DFT results

MACE-MPA-0 (machine-learned potential) run on ZnHg4S5 (I-4m2) finished: bulk modulus = 51 GPa
r2SCAN run on rhombohedral potassium chromium platinum fluoride (K4CrPtF12) (#166), (0001) in-plane biaxial strain of +0.5% finished: magnetic moment = 0.11 μB/atom
HSE06@PBE run on orthorhombic strontium tin zirconium oxide (Sr2SnZrO6) (#38), under an applied pressure of 2 GPa finished: computed smallest direct gap = 4.554 eV
PBE run on monoclinic strontium niobium sulfide (Sr3Nb2S7) (#12), under an applied pressure of 2 GPa (remark: doubtful) finished: density of states within about 0.4 eV of the Fermi level = 0.268 states/eV per atom
HSE06@PBE run on tetragonal potassium magnesium antimonide (KMgSb) (#129), (001) in-plane biaxial strain of -3% finished: computed smallest direct gap = 1.840 eV
PBEsol run on orthorhombic TaSbO5 (#38), uniaxially strained by -2.4% along [010], zero transverse strain finished: hole mass (harmonic mean over directions) = 2.012 m_e, energy relative to the unstrained cell = 9.150 meV/atom, uniaxial stress, positive in tension = -8.641 GPa
PBE run on SnGeO2 (R-3m) finished: volume = 15.1 Å³/atom
PBEsol run on Ni2Ge (Pnma), -2.25% biaxial strain in the (001) plane, other dimensions held finished: density of states within about 0.4 eV of the Fermi level = 0.470 states/eV per atom, energy relative to the unstrained cell = 16.44 meV/atom, mean in-plane stress, positive in tension = -10.34 GPa